CdAs2 [I4122, #98] by r2SCAN meta-GGA => total magnetic moment per atom 0.00 μB/atom
ordered Hf0.5Zr0.5S [P63/mmc, #194] by r2SCAN meta-GGA => total magnetic moment per atom 0.00 μB/atom
LuAgO2 [P63/mmc] by r2SCAN meta-GGA => total magnetic moment per atom 0.00 μB/atom
rocksalt NiO by r2SCAN meta-GGA => total magnetic moment per atom 0.00 μB/atom
LuSbO3 [R3m, #160] by r²SCAN+rVV10 => total magnetic moment per atom 0.00 μB/atom
CaZnSi [P-6m2] by r2SCAN meta-GGA => total magnetic moment per atom 0.00 μB/atom
MoO3·H2O [P21/c, #14] by r²SCAN+rVV10 => total magnetic moment per atom 0.00 μB/atom
Na2MgSiSe4 [I-42m] by r²SCAN+rVV10 => total magnetic moment per atom 0.00 μB/atom
SrCa5Se [R3m, #160] by r2SCAN meta-GGA => total magnetic moment per atom 0.00 μB/atom
La2Si4CN6 [Pnma, #62] by r²SCAN+rVV10 => total magnetic moment per atom 0.00 μB/atom
Li3TiS3Br [R3m, #160] by r2SCAN meta-GGA => total magnetic moment per atom 0.00 μB/atom
LiIr2Ga [Fm-3m, #225] by DFT (PBE) => total magnetic moment per atom 0.00 μB/atom